With HSE06, we obtain for In3Al3Sb2As4 (P3m1) (P = 2 GPa) a volumetric strain of -3.080 %.

With r2SCAN, we obtain for η-Ti3N2 (R-3m) (P = 20 GPa) a volumetric strain of -7.412 %.

Calculations on Rb2KTcO4 (I-4) (P = 10 GPa) with r2SCAN yield a volumetric strain of -18.54 %.

Calculations on YCo3B2 (P6/mmm) (at 5 GPa) with r2SCAN yield a volumetric strain of -2.147 %.

With r2SCAN, we obtain for RbMgSbI6 (P312) (P = 4 GPa) a volumetric strain of -18.76 %.

With r2SCAN, we obtain for Li2MgZnH6 (R3) (P = 3 GPa) a volumetric strain of -5.721 %.

With r2SCAN+D3(BJ), we obtain for SiF4 (I-43m) (P = 4 GPa) (remark: doubtful) a volumetric strain of -17.08 %.

With r2SCAN, we obtain for Si5GeSn4 (R3m) (P = 2 GPa) a volumetric strain of -2.816 %.

With r2SCAN, we obtain for GaAl2P2As (P3m1) (P = 2 GPa) a volumetric strain of -2.246 %.

Calculations on Nb2Ni3RhAl6 (I4mm) (P = 5 GPa) with r2SCAN yield a volumetric strain of -2.727 %.

Calculations on BaPdGe3 (I4mm) (P = 2 GPa) with r2SCAN yield a volumetric strain of -2.501 %.

With r2SCAN, we obtain for TaVSn2 (I4mm) (P = 3 GPa) a volumetric strain of -2.489 %.